(102) twin boundary of monoclinic HfO2 / HSE06 (remark: not checked against measurements) / grain boundary energy 1.008 J/m²